Simulation summary

formula & symmetry & system & method & surface energy [J/m²] \\
\hline
NiTiGe (210) surface & Pnma, No. 62 & top layer Ge, then Ti & r2SCAN & 1.88 \\
ditantalum silicide (001) surface & Pnma, No. 62 & top layer Ta, then Si & r2SCAN & 2.64 \\